r²SCAN run on Au4W (space group R-3m) finished: volume = 17.1 Å³/atom